First-principles data

β-phase Si$_3$N$_4$ (0001) facet with areal densities [Si-H] = 6.0 nm⁻² and [NH] = 6.0 nm⁻², reaction N-H* + RuO4 → N-RuO3(OH)*, at a gas pressure of 10 Pa, in a 1.50 nm² simulation cell
functional: transition-state theory on optB88-vdW//r2SCAN+rVV10
remark: r2SCAN+rVV10 missed its lab check on sticking probabilities; an electron probably moves on adsorption; the product can fall back, so it assumes a further step that takes 1 s; with estimated vibrations
log10 of the net rate per site in s⁻¹, ignoring competing reactions (150 °C): -22.8
log10 of the net rate per site in s⁻¹, ignoring competing reactions (250 °C): -20.7
log10 of the net rate per site in s⁻¹, ignoring competing reactions (350 °C): -19.2
log10 of the net rate per site in s⁻¹, ignoring competing reactions (450 °C): -18.2

O-Mo(NMe2)3* on amorphous SiO$_2$ (4.1 OH nm⁻²) formed from Mo(NMe2)4 and O-H* by HNMe2 elimination, reaction Mo(NMe2)3* + H2 → MoH(NMe2)2* + HNMe2, at a gas pressure of 10 Pa, in a 1.45 nm² simulation cell
functional: transition-state theory on optB88-vdW//r2SCAN+rVV10
remark: not checked against measurements; a structure isn't fully relaxed; one patch of a glass that a learned potential made; the adsorbed molecule has a nearly broken bond; the slab has a lower form
log10 of the net rate per site in s⁻¹, ignoring competing reactions (150 °C): -9.6
log10 of the net rate per site in s⁻¹, ignoring competing reactions (250 °C): -7.2
log10 of the net rate per site in s⁻¹, ignoring competing reactions (350 °C): -5.6
log10 of the net rate per site in s⁻¹, ignoring competing reactions (450 °C): -4.4

bare tungsten(110), reaction C2H5O* → C2H5* + O* at a full inhibitor layer of ethanol (bound by EtOH → C2H5O* + ½ H2; 6.7 per nm²), supercell area of 1.48 nm²
functional: transition-state theory on optB88-vdW//r2SCAN+rVV10
remark: r2SCAN+rVV10 missed its lab check on layers' densities and losses; a lower path may exist; the loss may only thin the layer; the products may lie far above their lowest places
log10 of the net rate per site in s⁻¹, ignoring competing reactions (150 °C): 4.2
log10 of the net rate per site in s⁻¹, ignoring competing reactions (250 °C): 6.0
log10 of the net rate per site in s⁻¹, ignoring competing reactions (350 °C): 7.2
log10 of the net rate per site in s⁻¹, ignoring competing reactions (450 °C): 7.7

bare Ru(0001), reaction [C4H9S]* + Ru(PhEt)(Et-chd) → [C4H9S]Ru(PhEt)* + Et-chd (Ru(PhEt)(Et-chd) = (1-ethyl-1,4-cyclohexadiene)(ethylbenzene)ruthenium) at a full inhibitor layer of butanethiol (bound by BuSH → C4H9S* + ½ H2; 5.7 per nm²), 1.57 nm² cell, gas at 10 Pa
functional: transition-state theory on optB88-vdW//r2SCAN+rVV10
remark: not checked against measurements; from a constrained structure, not a true saddle; its electronic state is in doubt; the final products' energy is unknown; with estimated vibrations
log10 of the net rate per site in s⁻¹, ignoring competing reactions (150 °C): -76.5
log10 of the net rate per site in s⁻¹, ignoring competing reactions (250 °C): -62.0
log10 of the net rate per site in s⁻¹, ignoring competing reactions (350 °C): -52.0

a-HfO$_2$ with an OH site density of 6.7 sites/nm², reaction O-H* + MoF6 → O-MoF5* + HF (with that O pulled off the surface), at a gas pressure of 10 Pa, in a 1.19 nm² simulation cell
functional: transition-state theory on optB88-vdW//r2SCAN+rVV10
remark: r2SCAN+rVV10 missed its lab check on sticking probabilities; a higher saddle may lie on the way; a lower path may exist; includes a rearrangement of the surface; one patch of a glass that a learned potential made; other bonds change too; with estimated vibrations
log10 of the net rate per site in s⁻¹, ignoring competing reactions (150 °C): 1.9
log10 of the net rate per site in s⁻¹, ignoring competing reactions (250 °C): 3.7
log10 of the net rate per site in s⁻¹, ignoring competing reactions (350 °C): 4.1
log10 of the net rate per site in s⁻¹, ignoring competing reactions (450 °C): 4.1

bare Cu(111), reaction C6H4N3* + H2 → benzotriazole + H* at a full inhibitor layer of benzotriazole (bound by benzotriazole → C6H4N3* + ½ H2; 4.7 per nm²), 1.48 nm² cell, gas at 10 Pa
functional: transition-state theory on optB88-vdW//r2SCAN+rVV10
remark: r2SCAN+rVV10 missed its lab check on layers' densities and losses; other bonds change too
log10 of the net rate per site in s⁻¹, ignoring competing reactions (150 °C): -5.9
log10 of the net rate per site in s⁻¹, ignoring competing reactions (250 °C): -3.7
log10 of the net rate per site in s⁻¹, ignoring competing reactions (350 °C): -2.6
log10 of the net rate per site in s⁻¹, ignoring competing reactions (450 °C): -1.9

amorphous Al2O3 with 7.2 OH per nm², reaction [C4H9O3P]H* + MoF6 → [C4H9O3P]MoF5* + HF at a full inhibitor layer of butylphosphonic acid (bound by BuPO3H2 + OH* → PC4H10O3* + H2O; 5.4 per nm²), 1.11 nm² cell, gas at 10 Pa
functional: transition-state theory on rev-vdW-DF2//r2SCAN+rVV10
remark: not checked against measurements; one patch of a glass that a learned potential made; the reference layer relaxed to a lower form; the slab has a lower form; with estimated vibrations
log10 of the net rate per site in s⁻¹, ignoring competing reactions (250 °C): -13.5
log10 of the net rate per site in s⁻¹, ignoring competing reactions (400 °C): -10.6
log10 of the net rate per site in s⁻¹, ignoring competing reactions (550 °C): -8.7